* freestanding (011)-oriented ZrO₂ thin film 6 cation layers thick, cut from the ferroelectric orthorhombic Pca2_1 phase, spontaneous polarization along c, positive termination takes up 1 OH⁻ and negative termination 1 H⁺, both per 38 Å²: r2SCAN+rVV10 (remark: not checked against measurements; the bare film is only metastable; sensitive to the arrangement of H) ionisation potential shift relative to the clean slab (measured from the bulk valence band maximum, averaged over the two faces) 0.23 eV
* freestanding (011)-oriented HfO₂ thin film 8 cation layers thick, cut from the ferroelectric orthorhombic Pca2_1 phase, c as the polar axis, 1 surface oxygen exchanged one-for-one for NH on each side per 37 Å² cell: r2SCAN+rVV10 (remark: not checked against measurements; the bare film is only metastable; it may have no barrier to the lower form; sensitive to the arrangement of H; only metastable) ionisation potential shift relative to the clean slab (measured from the bulk valence band maximum, averaged over the two faces) -0.15 eV
* free-standing (101) slab of monoclinic (P21/c) Hf₀.₅Zr₀.₅O₂ with 8 cation layers, alternating Hf/Zr layers, coverage of 2 H₂O per 41 Å² surface cell on each side: one-shot HSE06 on r2SCAN+rVV10 orbitals and geometries (remark: not checked against measurements; sensitive to the arrangement of H) ionisation potential shift relative to the clean slab (measured from the bulk valence band maximum, averaged over the two faces) 0.87 eV